We ran PET-OMat-S (machine-learned potential) on Ni3Pt2Mn (P4/mmm) and found that its bulk modulus is 185 GPa.
We ran r²SCAN on Ge1 Pd1 Pt1 Si1 (Pm) and found that its minimum first-shell distance around Ge is 2.493 Å and its largest Ge–ligand distance in the first coordination shell is 2.938 Å.